Calculated properties

compound; case; method; remark; Bader charge of the P atom (in the top atomic layer) [e]; Bader charge of the P atom (in the second atomic layer) [e]; Bader charge of the P atom (in the third atomic layer) [e]; Bader charge of the P atom (in the fourth atomic layer) [e]; Bader charge of the P atom (in the fifth atomic layer) [e]; Bader charge of the P atom (in the top atomic layer, without that site's H) [e]
hydrogen-covered (112̄0) surface of 4H-SiC; neutral P atom on C's site, 1.07 nm² cell; r2SCAN+rVV10; charges from the smooth valence density; -1.05; -1.88; -2.00; -2.01; -2.01; -1.69